DFT results

- the gas-phase silylation SiHCl3 + SiHCl3 → SiHCl2SiCl3 + HCl: ωB97X-D3(BJ) ΔSr(T = 298 K, P = 1 bar) -8.6 J/(mol K), ΔZPE of reaction -7.3 kJ mol⁻¹
- the reaction HF* + O* → OH* + F* on Co(0001): harmonic transition-state theory on r²SCAN+rVV10//rev-vdW-DF2 (remark: the same calculation in rev-vdW-DF2 missed its lab check on barriers) base-10 logarithm of the per-site reverse rate constant in s⁻¹ at 300 °C and unit coverages 4.6
- pristine (100) surface of TiN, reaction [C4H10N]* + Ru(tmm)(CO)3 → [C4H10N]Ru(tmm)(CO)2* + CO (Ru(tmm)(CO)3 = tricarbonyl(trimethylenemethane)ruthenium) at a full inhibitor layer of butylamine (bound by BuNH2 → C4H10N* + ½ H2; 5.6 per nm²), 1.78 nm² supercell, gas pressure 10 Pa: transition-state theory on r²SCAN+rVV10 (remark: not checked against measurements; from a constrained structure, not a true saddle; its electronic state is in doubt; the final products' energy is unknown; with estimated vibrations) log₁₀ of the net reaction rate per surface site (s⁻¹) at 150 °C, side reactions ignored -42.4, log₁₀ of the net reaction rate per surface site (s⁻¹) at 250 °C, side reactions ignored -34.8, log₁₀ of the net reaction rate per surface site (s⁻¹) at 350 °C, side reactions ignored -29.6
- CCHOH(a) → CCHO(a) + H(a) on the Ru(0001) facet: r²SCAN+rVV10//rev-vdW-DF2 (remark: not checked against measurements) reaction energy for separately adsorbed reactants and products -0.24 eV
- NH adlayer/MoSi2(10-11) (hexagonal phase, Si-terminated), cell cross-section 1.07 nm^2: rev-vdW-DF2 (remark: not checked against measurements; the surface itself rearranges; lies above a mixture of thinner and denser layers in rev-vdW-DF2) average formation energy per adsorbed species at 14.1 per square nanometre, relative to NH3 and H2 in the gas phase -0.39 eV
- hydroxylated α-cristobalite SiO2(101) (single silanols, 4.9 OH/nm²), Cl atom (in Cl3HOW; bonded to W; one of 2 alike) of the adsorbed product of the step O-WCl4* + H2O → O-WCl3(OH)* + HCl (earlier: WCl5 binds at O-H and loses Cl as HCl), adsorbed at an areal density of 0.61/nm²: HSE06 ΔSCF on r²SCAN+rVV10 geometries (remark: its lab check passed, but had no case like this; the product may have lower forms) binding energy Eb of the chlorine 2p3/2 level with respect to the vacuum level of the surface without adsorbates (calibrated to one measured line) 204.88 eV
- Si(100)-2×1 fully covered by H–Si–Si–OH dimers with the same orientation along the row, inhibitor layer of butanethiol (bound by BuSH + OH* → C4H9S* + H2O), simulation cell cross-section 1.18 nm²: rev-vdW-DF2//r²SCAN+rVV10 (remark: r2SCAN+rVV10 missed its lab check on layers' densities and losses; this layer may not form) ΔE_rxn per added molecule, 0 → 0.8 nm⁻² -0.25 eV, ΔE_rxn per added molecule, 0.8 → 1.7 nm⁻² -0.26 eV, ΔE_rxn per added molecule, 1.7 → 2.5 nm⁻² -0.12 eV, ΔE_rxn per added molecule, 2.5 → 3.4 nm⁻² -0.14 eV
- formation of the WI5⁺/I⁻ ion pair in electron collisions with free WI6 molecules: PBE0-D3(BJ)//ωB97X-D3(BJ) (remark: not checked against measurements; a ground state's spin is unsure; the neutral has a lower form) thermochemical onset at 0 K 5.67 eV
- Si0.5Ge0.5(100)-(2×1) with one Cl per dimer atom, etch step (*Ge)GeCl3 + *Ge-Cl → *Ge + *Ge + GeCl4(g) (GeCl4 leaving, with a neighbour's Cl; once the site has reacted with 2 Cl2), site with one Ge atom initially bonded to one Cl (2.24 Å) and three Si (2.38, 2.38, 2.43 Å), 1.22 nm² surface cell: rev-vdW-DF2//r²SCAN+rVV10 (remark: r2SCAN+rVV10 missed its lab check on barriers; a lower path may exist; includes the strain of a crowded layer; one random arrangement of the alloy) forward activation barrier from an intermediate state 0.73 eV, reverse reaction barrier with the products still adsorbed 0.82 eV
- near-interface Si dangling-bond defect backed by one N and two C at nitrided SiO2 on 4H-SiC(11-20), 0.6 Å into the 4H-SiC from interface 1, total charge 0, reaction: Si-H + H2O → Si-OH + H2: RPBE (remark: one path at one site in one model; not checked against measurements) ETS − EIS 0.92 eV, backward barrier 1.38 eV, total-energy change from initial to final state -0.46 eV
- a-InGaZnO4 obtained at a quenching rate of 3 K ps⁻¹, Zn atom (with a share of the trapped electrons; neighbours O at 1.97, 2.03 and 2.18 Å; nearest metal Ga at 2.44 Å; 1.89 Å from the defect) at an O vacancy holding one H (charge -1; as H on metal; the missing O was bonded to 1 In, 1 Ga and 2 Zn; nearest metals Ga at 1.7 Å, Zn at 1.9 Å, In at 2.4 Å, Zn at 2.5 Å and Ga at 3.5 Å): DFT-r2SCAN (remark: a learned potential made the glass; it may ionize in a larger cell; metals trap two of the electrons, and in HSE06 such forms are almost never as stable as charge +1) increase in s-electron count within the atomic sphere relative to the same atom without the defect 0.09
- a-In–Ga–Zn–O with cation ratio In:Ga:Zn = 2:2:1, In atom (bonded to 5 O at 2.09 to 2.23 Å) (the lower in coupling of 2 such), no defects, quench #5: HSE06 on r²SCAN geometries (remark: such values missed their lab check, which had only other elements; a learned potential made the glass; the sign means little, as η is near 1) ¹¹⁵In nuclear quadrupole coupling constant (C_Q) 180 MHz
- a-In–Ga–Zn–O with cation ratio In:Ga:Zn = 2:1:2, In atom (bonded to 5 O and 1 H; to 6 O without the defect; 2.16 Å from the defect) at an O vacancy holding one H (charge +1; as H on metal; the missing O was bonded to 2 In, 1 Ga and 1 Zn; nearest metals Zn at 1.9 Å, In at 2.2 Å, Ga at 2.4 Å, In at 2.6 Å and Zn at 3.1 Å): LAK on r²SCAN geometries (remark: such values missed their lab check, which had only other elements; a learned potential made the glass) ¹¹⁵In nuclear quadrupole coupling constant (C_Q) 216 MHz
- [SnF4(OH)2]²⁻ dissolved in water, octahedral, spin multiplicity 1: ωB97M-V/SMD//B3LYP-D4 with no outer waters lowest Sn–F WBI 0.42, largest Wiberg index of any bond between tin and fluorine 0.44, WBI(Sn–OH) 0.56
- gas-phase reaction SiH2(AsH3) → SiH2 + AsH3: CCSD(T)//PBE0-D3(BJ) (remark: not checked against measurements; a species has a lower, rearranged form) bond strength as the dissociation enthalpy at T = 298 K 72.0 kJ mol⁻¹
- non-crystalline In-Zn oxide of metal composition In:Zn = 1:1, O atom (neighbours Zn at 2.02 Å (which has 4 O), In at 2.18 Å (6 O), In at 2.19 Å (5 O), In at 2.23 Å (6 O); 2.67 Å from the defect) at interstitial H (charge -1; as H on metal; nearest metals Zn at 1.7 Å, Zn at 1.8 Å, In at 2.2 Å, Zn at 3.3 Å and Zn at 3.3 Å): LAK on r²SCAN geometries (remark: such values missed their lab check; a learned potential made the glass; usually not the lowest form at this charge; includes a lasting rearrangement of the glass) NQCC C_Q for ¹⁷O 1.73 MHz, quadrupolar asymmetry 0.69
- gas-phase reaction TiCp2(OtBu)2 → TiCp2(OtBu) + OtBu: PBE0-D3(BJ) (remark: not checked against measurements) bond strength as the dissociation enthalpy at T = 298 K 249.5 kJ mol⁻¹, reaction entropy change at 298 K, 1 bar 207 J/(mol K)
- bare CoSi2(111), ending in a Si-Co-Si trilayer, C atom (bonded to 3 H and C) of intact adsorbed BuSH, coverage 0.91 per nm²: PBEsol ΔSCF on r²SCAN+rVV10 geometries (remark: its lab check passed, but had no case like this; the hole is probably overscreened in this small cell) C 1s core-level binding energy relative to EF (calibrated against one experimental peak) 284.85 eV
- gas-phase ligand exchange Mo(CH2CHCH2)Cp(CO)2 + AlCl3 → Mo(CH2CHCH2)Cl(CO)2 + AlCpCl2: ωB97X-D3(BJ) S(TS) − ΣS(isolated starting reactants) at 298 K and 1 bar for step 1 of 2 on the singlet path -185.7 J/(mol K), ZPE correction to the TS enthalpy relative to the isolated reactants (singlet surface, step 1 of 2) 0.9 kJ mol⁻¹
- a-In–Ga–Zn–O with cation ratio In:Ga:Zn = 2:1:3, Zn atom (bonded to 4 O at 1.91 to 2.02 Å), no defects, quench #2: r²SCAN with semicore states (remark: such values missed their lab check; a learned potential made the glass; the sign means little, as η is near 1) C_Q(⁶⁷Zn) -14.0 MHz
- F⁻-induced Si–N bond scission in SiF3-N(SiH3)2 (a cluster representing silicon nitride) in water, 1 M etchant, 3 more waters treated explicitly, associative channel: PBE0-D3(BJ)/SMD//B3LYP-D4 (remark: this method missed its lab check) G(reactant complex) − G(separated reactants) at 25 °C 38.8 kJ mol⁻¹, Gibbs free energy of the first intermediate (adduct) relative to the separated reactants at 25 °C -22.8 kJ mol⁻¹, G_rel(TS2) at 25 °C (Si–O bond making, isolated reactants = 0) 2.3 kJ mol⁻¹, ΔG(separated reactants → adduct Int2) at 25 °C -5.0 kJ mol⁻¹, Gibbs free energy change at 25 °C from the separated reactants to the third transition state (3 H transfers) 32.2 kJ mol⁻¹, relative free energy ΔG of the adduct INT3 at 25 °C with the separated reactants as reference -20.6 kJ mol⁻¹
- H3PO4-aided aqueous reaction of water with the SiGe model cluster SiH2(GeH3)-GeH3 that breaks the Si–Ge bond, extra explicit H2O: 3, etchant: 1 mol/L, pathway: direct, no adduct: ωB97M-V/SMD//B3LYP-D4 (remark: this method missed its lab check) G(reactant complex) − G(separated reactants) at 25 °C 26.3 kJ mol⁻¹, Gibbs free energy of the first transition state (Si-O bond formation and Si-Ge bond cleavage) relative to the separated reactants at 25 °C 133.2 kJ mol⁻¹, free energy of the second transition state (3 hydrogen transfers) with respect to the isolated reactants at 25 °C 129.5 kJ mol⁻¹, ΔG(separated reactants → product complex) at 25 °C -21.5 kJ mol⁻¹
- BN (F-43m, #216), interstitial oxygen atom, 1E20 defects/cc, defect charge -2, free-carrier scattering off: r²SCAN + T-matrix and Boltzmann transport (remark: this method missed its lab check on dopants that give free carriers; the defect's scattering is probably a little low) average defect scattering rate of 3 THz phonons from the force-constant difference alone 1.0 ns⁻¹, average defect scattering rate of 4 THz phonons from the force-constant difference alone 3.4 ns⁻¹, average defect scattering rate of 6 THz phonons from the force-constant difference alone 19 ns⁻¹, average defect scattering rate of 8 THz phonons from the force-constant difference alone 67 ns⁻¹, average defect scattering rate of 12 THz phonons from the force-constant difference alone 330 ns⁻¹, average defect scattering rate of 16 THz phonons from the force-constant difference alone 260 ns⁻¹
- gas-phase reaction TeH(OMe) → Te + MeOH: transition-state theory on r²SCAN-D4//PBE0-D3(BJ) (remark: not checked against measurements; the products need a change of spin) log10 of the high-pressure-limit rate constant in s⁻¹ at 200 °C -3.7, log10 of the high-pressure-limit rate constant in s⁻¹ at 300 °C -0.8, log10 of the high-pressure-limit rate constant in s⁻¹ at 400 °C 1.2
- N dangling bond (back-bonded to two Si) near the SiO2/Si3N4 interface, 6.0 Å into the amorphous Si3N4 from interface 2, Fermi level at the VBM of amorphous Si3N4, against H2 molecules: DFT-HSE06 (remark: one site in one model; not checked against measurements) defect formation energy from the H-passivated site, charge state +1 2.50 eV, defect formation energy from the H-passivated site, charge state 0 2.67 eV, defect formation energy from the H-passivated site, charge state -1 4.03 eV
- amorphous Al2O3 with 7.2 OH per nm², reaction [C2H5O]* + MoCl5 → Cl* + [C2H5O]MoCl4 at a full inhibitor layer of ethanol (bound by EtOH + OH* → C2H5O* + H2O; 5.4 per nm²), less one molecule per cell,, 1.11 nm² cell, gas at 10 Pa: transition-state theory on optB88-vdW//r²SCAN+rVV10 (remark: not checked against measurements; no saddle was found; one patch of a glass that a learned potential made; the products lie above the transition state; the slab has a lower form; with estimated vibrations) log10 of the reactive uptake coefficient at 400 °C -1.5
- gas-phase dissociation Ga(O)Me → GaMe + O: CCSD(T)//ωB97X-D3(BJ) (remark: not checked against measurements) bond dissociation energy at 0 K 4.45 eV
- gaseous SiCl3(NMe2), name: trichloro(dimethylamino)silane: ωB97M-V//ωB97X-D3(BJ) E(cation//cation) − E(cation//neutral) -0.59 eV
- gaseous SiF3(O2CH), name: trifluoro(formato)silane: B2GP-PLYP-D3(BJ)//ωB97X-D3(BJ) (remark: not checked against measurements) vertical IP 12.08 eV, adiabatic IP 11.36 eV, electron affinity (adiabatic) 0.36 eV, anion vertical electron detachment energy (VEDE) 2.59 eV
- bare Mo(110), TaCl5 adsorbed on a full inhibitor layer of butanethiol (bound by BuSH → C4H9S* + ½ H2; 5.9 per nm²), less one molecule per cell,, 1.54 nm² cell: r²SCAN+rVV10 (remark: the adsorbed precursor is ionized, so this holds only at about one per cell) nearest-neighbor distance from the molecule's Ta to inhibitor H 2.68 Å, z(Ta, precursor) − z(top heavy atom, undisturbed layer) 2.6 Å, net Bader charge of the adsorbed molecule -0.44 e
- bare, unpassivated (110) RuAl, Al atom (bonded to 3 C, and to 2 Ru and Al of the surface) of intact adsorbed AlEt3, adsorbed at an areal density of 1.00/nm²: r²SCAN on r²SCAN+rVV10 geometries net Bader charge of the aluminum atom in the ground state 2.15 e, Bader charge on Al in the core-hole state, including the charge of the hole 1.46 e, change in adsorbate Bader electron population from the ground state to the core-hole state (overestimates electron transfer) 1.34
- Hf0.5Zr0.5O2, tetragonal, S.G. P42/nmc, 0% biaxial strain relative to the polar phase's (011) plane, lowest-energy orientation for this phase, one Hf16Zr16O64 SQS cell: DFT-PBEsol (remark: not checked against measurements) direction-averaged optical permittivity 5.35